DFT results

MS-B86bl predicts that a neutral Sc vacancy ($\mathrm{V_{Sc}}$) (6-fold site) in Sc$_3$C$_2$Sb in P6$_3$/mmc (supercell of 36 atoms) (remark: doubtful: the average over energy may be far from the value at the Fermi level itself, and can even change the other way) has a density of states N(E) averaged over approximately E$_F$ ± 0.4 eV of 0.584 states/eV per atom.

r²SCAN gives a neutral Se vacancy ($\mathrm{V_{Se}}$) (site 4 of 5) in ordered CdSe$_{0.625}$Te$_{0.375}$ in P3m1 (supercell of 48 atoms) a theoretical largest gap near E$_F$ of 0.672 eV and a theoretical HOMO-LUMO energy gap ΔE$_{HL}$ of 0.672 eV.

GGA-PBEsol gives a (110) slab of Mg$_4$Ag$_5$Sn in P4/mmm (film thickness 9.6 Å) a vacuum work function of 4.1 eV.

HISS gives ordered Hf$_{0.25}$Ti$_{0.25}$Zr$_{1.5}$Pd in I4mm a density of states N(E) averaged over approximately E$_F$ ± 0.4 eV of 0.559 states/eV per atom and a formation energy referenced to the P4mm phases of HfZr$_3$Pd$_2$ and TiZr$_3$Pd$_2$ of 3.044 meV per atom.

GW (G0W0 from HSE06) predicts that a neutral H vacancy ($\mathrm{V_{H}}$) (site 2 of 3) in ordered Rb$_{0.5}$K$_{0.5}$MgH$_3$ in P4/mmm (supercell of 40 atoms) has a theoretical largest gap near E$_F$ of 2.363 eV and a theoretical HOMO-LUMO energy gap ΔE$_{HL}$ of 2.185 eV.

rVV10 gives Bi$_3$SbP$_4$S$_4$ in P1 a hole eff. mass (directional harmonic avg.) of 0.335 m_e, a polycrystalline shear modulus in the Voigt-Reuss-Hill approximation of 12.22 GPa, a Young's modulus (Voigt–Reuss–Hill average) of 31.00 GPa, a highest Γ-point phonon frequency of the simulation cell of 426.2 1/cm, a formation energy referenced to the P1 phases of SbPS and BiPS of -3.873 meV per atom and a Poisson's ratio from the Hill-averaged bulk and shear moduli of 0.268.

optB88-vdW predicts that the (010) surface of Cd4HgS4Se in Imm2 (8.3 Å film) has an electron affinity χ of 4.6 eV.

r²SCAN-L gives a neutral S vacancy (site 3 of 5) in TiSn3S5Se3 in P1 (24-atom cell) a density of states N(E) averaged over approximately E$_F$ ± 0.4 eV of 0.182 states/eV per atom.

MS1 gives a neutral Pd vacancy ($\mathrm{V_{Pd}}$) (site 2 of 2) in Ti$_5$Pd$_3$ in P4/mmm (32-atom cell, Ti-rich growth conditions) (remark: doubtful: it includes the strain energy of another functional's geometry) a formation enthalpy of 1.3 eV.

GGA-PBEsol predicts that Li$_2$Mg$_4$Ni$_2$Ag in Cm has a density of 3.917 g/cm³, an average nearest-neighbour interatomic distance of 2.651 Å, a mean separation ⟨d⟩ between magnesium and its 14 closest neighbors of 2.935 Å and a mean separation ⟨d⟩ between lithium and its 14 closest neighbors of 2.927 Å.

HSE06+D3(BJ) gives an ultrathin sheet of TiSn$_2$TaS$_8$ in P2/m (3-layer) (remark: doubtful) a vacuum work function of 5.7 eV.

GGA-PBEsol predicts that a substitutional Ge impurity at the Al site ($\mathrm{Ge_{Al}}$) (next to 10 Al and 2 Ni) in NiAl$_3$ in Pmmm (site fraction 1/24) has a density of states N(E) averaged over approximately E$_F$ ± 0.4 eV of 0.383 states/eV per atom.

HSE gives FeCo$_3$ in I4/mmm a theoretical band-gap energy of 0.0 eV.

HSE predicts that ordered MgTe$_{0.25}$Se$_{0.75}$ in Pm$\bar{3}$m has a median optical transition energy of 6.245 eV and a formation energy referenced to the Fm$\bar{3}$m phases of MgSe and MgTe of 46.38 meV per atom.

GGA-PBEsol gives a neutral As-on-Si antisite in TaVSi2As2 in P4mm (24-atom cell, from the pure elements) a formation enthalpy of 0.9 eV.

HSE gives a substitutional B impurity at the C site ($\mathrm{B_{C}}$) in Si$_4$CGe$_3$ in I$\bar{4}$2m (site fraction 1/8) a theoretical largest gap near E$_F$ of 0.732 eV and a theoretical HOMO-LUMO energy gap ΔE$_{HL}$ of 0.000 eV.

r²SCAN gives a substitutional Ti impurity at the Al site ($\mathrm{Ti_{Al}}$) in WAlO$_4$ in C2/m (site fraction 1/8) (remark: doubtful: a missing or small moment may come from starting with too little spin, or none) a theoretical largest gap near E$_F$ of 1.211 eV and a theoretical HOMO-LUMO energy gap ΔE$_{HL}$ of 0.000 eV.

GGA-PBEsol gives neutral H at an interstitial site ($\mathrm{H_{i}}$) in Hf$_6$NiSe$_2$ in P31m (supercell of 27 atoms) a density of states N(E) averaged over approximately E$_F$ ± 0.4 eV of 0.588 states/eV per atom.

HSE gives GeSb$_2$Te$_4$ in R3m a theoretical largest gap near E$_F$ of 0.415 eV and a theoretical HOMO-LUMO energy gap ΔE$_{HL}$ of 0.415 eV.

vdW-DF3-opt1 gives a (11$\bar{2}$0) slab of In$_3$Se in R$\bar{3}$m (film thickness 3.9 Å) a density of states N(E) averaged over approximately E$_F$ ± 0.2 eV of 0.345 states/eV per atom.

CHGNet 0.3.0 (machine-learned potential) predicts that a (100) slab of GdCoSi$_3$ in I4mm (film thickness 4.0 Å) has a γ$_{surf}$ of 0.8 J m-2.

GAM gives MnTiF6 in R-3 a largest local spin magnetic moment μ$_{spin}$ of 4.605 Bohr magnetons.

WC gives the (110) surface of W5Mo3 in P4/mmm (4.4 Å film) (remark: doubtful) a density of states N(E) averaged over approximately E$_F$ ± 0.2 eV of 0.788 states/eV per atom.

r²SCAN+SOC predicts that a (100) slab of TlSe-type KInS$_2$ (film thickness 15.4 Å) has a theoretical band-gap energy of 2.8 eV.

PBEsol+D3(BJ) predicts that Ga substituting for In in Mg2AgInTe4 in I-42m (1 in 4) has a theoretical largest gap near E$_F$ of 1.166 eV and a theoretical HOMO-LUMO energy gap ΔE$_{HL}$ of 1.166 eV.

WC predicts that a substitutional Lu impurity at the Ba site ($\mathrm{Lu_{Ba}}$) in cubic BaF$_2$ in Fm$\bar{3}$m (site fraction 1/8) (remark: doubtful: it includes the strain energy of another functional's geometry) has a ΔE$_{sub}$ of 2.7 eV.

GGA-PBEsol gives a neutral Mn-on-Ga antisite defect ($\mathrm{Mn_{Ga}}$) (6-fold site) in MnFe$_6$Ga$_6$ in Immm (relative to the pure elements, supercell of 26 atoms) a formation enthalpy of 1.3 eV.

GGA-PBEsol predicts that a (11$\bar{2}$0) slab of CaCdPH in P6$_3$mc (film thickness 8.4 Å) has a theoretical lowest direct bandgap of 1.551 eV.

DFT-LDA predicts that a (100) slab of PtPd$_6$Au$_2$ in C2/m (film thickness 12.5 Å) has a vacuum work function of 5.2 eV.

GGA-PBEsol predicts that CsMnVCl6 in P312 has a transverse sound velocity v$_t$ of the polycrystalline aggregate of 1.676 km s⁻¹ and an elastic Debye temperature θ$_D$ of 180.5 K.

GGA-PBEsol gives Fe2Ga3 in P-3m1 a volume of 14 Å3/atom.

GGA-PBEsol gives a neutral P-on-Al antisite defect ($\mathrm{P_{Al}}$) (next to 1 P and 3 Sb) in ordered AlP$_{0.4}$As$_{0.2}$Sb$_{0.4}$ in Cm (relative to the pure elements, supercell of 30 atoms) a formation enthalpy of 1.7 eV.